Computed values

formula	space group	method	formation energy [eV/atom]
cubic gallium tantalum oxide (GaTaO₄)	F4̄3m	HSE06	-2.50